Computed values

With SCAN+rVV10, we obtain for C18H12 (C2/c) (at 1.5 GPa) a hole mass (harmonic mean over directions) of 1.663 m_e.
With DFT-r2SCAN, we obtain for Pb4MgS2Se3 (R-3m, no. 166) a hole mass (harmonic mean over directions) of 0.169 m_e, a shear modulus (Hill average) of 29.33 GPa, a Young's modulus (Hill average) of 75.03 GPa, an elastic constant C11 of 89.20 GPa and an elastic constant C12 of 36.62 GPa.
Calculations on HP1-silicon(IV) sulfide (-3.6% uniaxial deformation along [001], cell otherwise fixed) with rev-vdW-DF2 yield a hole mass (harmonic mean over directions) of 1.184 m_e, an energy relative to the unstrained cell of 7.884 meV/atom and a uniaxial stress, positive in tension of -3.077 GPa.
Calculations on barium chromate(VI) (BaCrO4) (I41/a, no. 88) (under uniaxial strain of -1.5% in the [100] direction) with DFT-PBEsol (remark: doubtful) yield a hole mass (harmonic mean over directions) of 2.348 m_e.
Calculations on C4H9N7 (P21/m) (at 8 GPa) with r2SCAN+rVV10 (remark: doubtful) yield a hole mass (harmonic mean over directions) of 4.355 m_e.
Calculations on Bi2GeO5 (Cmc21) with DFT-PBEsol yield a hole mass (harmonic mean over directions) of 1.467 m_e.
With DFT-r2SCAN, we obtain for digallium triselenide (Ga2Se3) (P61, no. 169) a hole mass (harmonic mean over directions) of 0.598 m_e.
Calculations on AgCdSbS4 (I-4, no. 82) (with the lattice vectors of AgCdPS4) with r2SCAN+D3(BJ) yield a hole mass (harmonic mean over directions) of 0.948 m_e.
Calculations on LiLu2NbO6 (P21/c) (-1.6% biaxial strain in the (010) plane) with r2SCAN+SOC (remark: doubtful) yield a hole mass (harmonic mean over directions) of 3.094 m_e.
With DFT-r2SCAN, we obtain for BaLi4Sb2 (R-3m, no. 166) a hole mass (harmonic mean over directions) of 0.348 m_e.
With GLLB-SC, we obtain for rhombohedral Ba2BiTaO6 (+3.6% shear deformation between [1-100] and [0001]) (remark: doubtful) a hole mass (harmonic mean over directions) of 0.467 m_e.
Calculations on aluminum(II) oxide (AlO) (Imm2, no. 44) with LAK yield a hole mass (harmonic mean over directions) of 1.423 m_e.